DFT results

| Compound | Space group | Case | Functional | Calculated direct band gap [eV] | Median ħω of optical transitions [eV] |
|---|---|---|---|---|---|
| antiperovskite Sr3GeO | Pnma, orthorhombic | 6 GPa | HSE06 | 0.649 | 2.886 |